Calculated properties

TiFr3F6 (Immm)
functional: r²SCAN+U
energy above hull: 0.0 meV/atom
density: 6.02 g/cm³
formation energy with spin-orbit coupling: -3.269 eV/atom

CaK3HP2O8 (C2/m)
functional: r²SCAN+SOC
valence spin splitting: 0.00 meV
valence spin splitting coefficient α: 0.00 eV Å
conduction spin splitting: 0.00 meV
conduction spin splitting coefficient α: 0.00 eV Å

CrB2O6 (Ibam)
functional: DFT-r2SCAN
energy above hull: 86 meV/atom
cohesive energy: 5.73 eV/atom
density: 2.95 g/cm³

Zr2Ni4GaAl (P-3m1)
functional: DFT-r2SCAN
interband ε2 (0.5 eV): 23
interband ε2 (0.75 eV): 35
interband ε2 (1 eV): 22
interband ε2 (1.25 eV): 17
interband ε2 (1.5 eV): 16
interband ε2 (2 eV): 14